First-principles data

HISS predicts that CdMn2Br6 (#162) has a net spin moment of 1.11 μB per atom. r2SCAN+rVV10 gives InNiO3(100) (#62) (10.6 Å film) a net spin moment of 0.20 μB per atom. TASK predicts that NaPrO2 (#141) has a net spin moment of 0.50 μB per atom. BEEF-vdW gives EuCuOSe (#129) a net spin moment of 1.54 μB per atom. rMS-RPBEl predicts that Co3Cu5 (#69) has a net spin moment of 0.67 μB per atom. DFT (LDA) predicts that a thin film exposing the (100) face of MnAl (manganese aluminum) (about 8 Å thick (on the ordered crystal's own axes), with Ga for the outermost Al) has a net spin moment of 1.18 μB per atom. DFT-PBEsol gives CoCu2(111) (#225) (6.3 Å film) a net spin moment of 0.60 μB per atom. vdW-DF-cx gives Mn2FeAl (#225) (remark: not the ground state) a net spin moment of 1.75 μB per atom. r2SCAN+rVV10 gives Mg2Cr2O7(110) (#12) (9.9 Å film) a net spin moment of 0.18 μB per atom. DFT-PBEsol predicts that the (110) surface of L10 NiFe (P4/mmm) (5.2 Å film) has a net spin moment of 1.72 μB per atom. SOGGA gives zircon-type praseodymium chromate(V) a net spin moment of 0.50 μB per atom. r2SCAN+rVV10 gives Zr4VCN4(110) (#107) (6.8 Å film) a net spin moment of 0.14 μB per atom.